Calculations on the reaction Ga(CH3)3(g) → Ga(CH3)2* + CH3* (dissociative adsorption) at the two atoms of one dimer (bare Si and bare Si) on otherwise H-passivated Si(001)-2×1 surface (A = 2.36 nm² per surface cell) with r2SCAN+rVV10 (remark: not checked against measurements) yield a reaction energy ΔE, separated reactants → product of -2.93 eV.
With ωB97M-V//r2SCAN+rVV10, we obtain for the reaction SiH4(g) + Cl* → SiH3* + HCl(g) (exchange with a surface group; the two bonds swap partners) at a surface Ge atom next to Ge on Cl-covered Si(001)-2×1 (2.36 nm² cell) (remark: not checked against measurements; other bonds change too) a ΔE_rxn from the separated reactants to the separated products of 0.15 eV and a reaction energy excluding product desorption (separated reactants to adsorbed products) of 0.22 eV.
Calculations on the formation of NH2* and HF* from NH3* and F* on the Si-terminated (011) facet of MnP-type RhSi (b < a < c setting) with r2SCAN+rVV10//rev-vdW-DF2 (remark: not checked against measurements) yield a reaction energy with each species adsorbed separately of 1.71 eV.
With rev-vdW-DF2//r2SCAN+rVV10, we obtain for the reaction SiMe2(NMe2)2 → SiC6H18N2(H)* (in which the surface's O-H bond parts, with what it took from the surface in brackets; SiMe2(NMe2)2 = bis(dimethylamino)dimethylsilane) on TiN(111) with θ(O) = 1 at the next N sites and θ(H) = 1/3 on top of the O (A = 0.93 nm² per cell) (remark: not checked against measurements) a final-state energy with products adsorbed, relative to reactants at infinite separation of -1.16 eV.